With r²SCAN, we obtain for RaTe (Fm-3m) a volume of 47.9 Å³ per atom.